DFT results

With r2SCAN, we obtain for tetragonal Al$_8$Fe$_4$Hf (I4/mmm) a DOS near E$_F$ (about ±0.4 eV) of 0.433 states/eV per atom, a spin polarisation in the vicinity of the Fermi level of -23.22 % and a largest local magnetic moment (spin contribution) of 1.847 μ_B.
With HSE06, we obtain for a (110) surface slab of Al$_2$NiPt (about 8 Å thick, with Ga for the outermost Al) (remark: doubtful) a DOS near E$_F$ (about ±0.2 eV) of 0.331 states/eV per atom.
With PBEsol, we obtain for In substituting for Zn (site 3 of 3) in orthorhombic CuGa$_3$La$_2$Zn$_4$ (C222) (1 in 12) (remark: doubtful) a ΔE$_{sub}$ of -0.13 eV.
Calculations on the (100) surface of Ti2NbC2N (I4mm) (9.2 Å film) with r2SCAN+rVV10 yield an E$_{surf}$ of 3.60 J m⁻².
With r2SCAN, we obtain for the orthorhombic GeWZr (1 0 0) surface (Pnma) (14.0 Å film) a DOS near E$_F$ (about ±0.2 eV) of 0.530 states/eV per atom.
Calculations on the cubic H$_6$Rb$_3$Rh (1 1 0) surface (Fm$\bar{3}$m) (12.2 Å film) with r2SCAN yield an E$_{surf}$ of 0.37 J m⁻².
Calculations on trigonal Co$_4$Cu$_3$Ni$_3$ (P3m1) with r2SCAN yield a DOS near E$_F$ (about ±0.4 eV) of 0.808 states/eV per atom, a spin polarisation in the vicinity of the Fermi level of -63.61 % and a largest local magnetic moment (spin contribution) of 1.937 μ_B.
With HSE12, we obtain for the (101) surface of FeBi2 (I4/mcm) (8.7 Å film) (remark: doubtful: it includes the strain energy of another functional's geometry) an E$_{surf}$ of 0.37 J m⁻².
With PBEsol, we obtain for rhombohedral B$_2$HgO$_6$Sn (R$\bar{3}$) an elastic modulus C$_{33}$ of 138.7 GPa, an elastic modulus C$_{44}$ of 22.70 GPa, a Poisson's ratio (Hill) of 0.371, a polycrystalline longitudinal sound velocity of 5.393 km s⁻¹, an aggregate shear-wave velocity V$_S$ of 2.442 km s⁻¹ and a Θ$_D$ (elastic) of 367.8 K.
Calculations on the monoclinic Al$_5$Ga$_4$Zn (1 1 0) surface (P2/m) (8.1 Å film) with HSEsol yield a calculated bandgap energy of 0.00 eV.
With GW (G0W0@r2SCAN), we obtain for K2NiF4-type Ca$_2$O$_4$Si (I4/mmm) a calculated maximum bandgap in the neighbourhood of the Fermi energy of 7.006 eV and a calculated energy of the lowest unoccupied state relative to the highest occupied state of 7.006 eV.
With B3LYP, we obtain for CrVO4-type AlO$_4$P a calculated maximum bandgap in the neighbourhood of the Fermi energy of 7.635 eV and a calculated energy of the lowest unoccupied state relative to the highest occupied state of 7.635 eV. When AlO4P (phase not stated) is measured, the optical gap is 8.1 eV.
Calculations on Ga substituting for Pt (next to 4 Au and 8 Pt) in CrPt6Au (P4/mmm) (1 in 24) with r2SCAN+rVV10 (remark: doubtful) yield a total magnetization of the cell of 10.43 μ_B.
Calculations on orthorhombic B$_2$FeOs$_2$Zr (Cmmm) with HSE06 (remark: doubtful: it includes the strain energy of another functional's geometry) yield a formation energy per atom of -0.42 eV per atom.
With r2SCAN, we obtain for Ag substituting for Mn in tetragonal Co$_3$Fe$_3$MnPt (P4mm) (1 in 4) (remark: not the ground state; doubtful: it includes the strain energy of another functional's geometry) a ΔE$_{sub}$ of 1.44 eV.
Calculations on the orthorhombic CaGa$_2$Ni (1 1 0) surface (Cmcm) (7.4 Å film) with HSE06 yield a calculated bandgap energy of 0.00 eV.
With vdW-DF-cx, we obtain for the hexagonal N$_2$NbTa (11$\bar{2}$0) surface (P$\bar{6}$m2) (4.4 Å film) a DOS near E$_F$ (about ±0.2 eV) of 0.810 states/eV per atom.
Calculations on the (010) surface of Nb2IrPdSi2 (Pmc21) (7.3 Å film) with r2SCAN yield a DOS near E$_F$ (about ±0.2 eV) of 0.712 states/eV per atom.
Calculations on monoclinic Sb$_2$Se$_2$Te$_3$ (Cm) with HSE06+D3(BJ) yield a calculated bandgap energy of 0.44 eV.
With vdW-DF-cx, we obtain for the tetragonal RuTi$_2$ (1 0 0) surface (I4/mmm) (7.6 Å film) a calculated bandgap energy of 0.00 eV.
Calculations on orthorhombic AsBiNi$_4$Sb$_2$Zr$_3$ (I222) with r2SCAN yield a calculated bandgap energy of 0.62 eV.
With r2SCAN+SOC, we obtain for neutral Si on the Ge site (next to 3 Ge, 2 Si, 2 Ti and 3 V) in monoclinic Ge$_4$Si$_4$Ti$_3$V (C2) (36-atom cell) a DOS near E$_F$ (about ±0.4 eV) of 0.325 states/eV per atom.
With HSE03, we obtain for a free-standing 2D crystal of tetragonal ClFeMoO$_4$ (P4/nmm) (1 layer) (remark: not the ground state) an ionization potential of 9.02 eV.
Calculations on the neutral Mg vacancy (8-fold site) in tetragonal AgMg$_4$Y$_5$ (P4/mmm) (40-atom cell, from the pure elements) with r2SCAN yield a formation energy E$_f$ of 1.74 eV.